DFT results

r²SCAN+rVV10 gives RbAg3Te2 (C2/m) a mass per unit volume of 6.53 g/cm^3, a formation energy ΔE_cp relative to the most competing phases of -18 meV/atom and a cohesive energy E_c of 2.99 eV atom⁻¹.
r²SCAN+rVV10 gives CdAl4P4Se (R3m) a mass per unit volume of 3.25 g/cm^3, a formation energy ΔE_cp relative to the most competing phases of 29 meV/atom and a cohesive energy E_c of 4.03 eV atom⁻¹.
DFT (r2SCAN) predicts that Zr5HfC5 (No. 8) has a mass per unit volume of 7.37 g/cm^3, a formation energy ΔE_cp relative to the most competing phases of 1 meV/atom, a cohesive energy E_c of 7.61 eV atom⁻¹ and a density of states at the Fermi level of 0.23 per eV per atom.
DFT (r2SCAN) gives Al7Gd8SiO24 (No. 2) a mass per unit volume of 7.51 g/cm^3, a formation energy ΔE_cp relative to the most competing phases of 61 meV/atom, a cohesive energy E_c of 6.74 eV atom⁻¹ and a density of states at the Fermi level of 0.48 per eV per atom.